Computed values

According to MN12-SX, GaAlN₂ (Pmmn) ((100) biaxial strain, ε = -1%) has a calculated E_gap of 4.03 eV.